Q: What does r2SCAN meta-GGA give for InLa2O2 (I4/mmm)?
A: The G-modulus is 31 GPa and the E-modulus is 79 GPa.

Task: estimate the r2SCAN meta-GGA result for ZrVSi (P4/nmm).
Answer: G-modulus 78 GPa and E-modulus 201 GPa

Q: What does r2SCAN+rVV10 give for Pt2HgS3 (P-3m1)?
A: The G-modulus is 31 GPa and the E-modulus is 82 GPa.

Task: estimate the r2SCAN+rVV10 result for Cu2BaGeTe4 (Ama2).
Answer: G-modulus 17 GPa and E-modulus 42 GPa

Q: What does r2SCAN+rVV10 give for Bi7WAs8S24 (P1)?
A: The G-modulus is 18 GPa and the E-modulus is 48 GPa.

Task: estimate the r2SCAN meta-GGA result for Sc4SeS4 (C2/m).
Answer: G-modulus 49 GPa and E-modulus 120 GPa

Task: estimate the r2SCAN+rVV10 result for MoZnBa2O6 (Fm-3m).
Answer: G-modulus 67 GPa and E-modulus 175 GPa

Task: estimate the r2SCAN+rVV10 result for In3Ru (P42/mnm).
Answer: G-modulus 55 GPa and E-modulus 140 GPa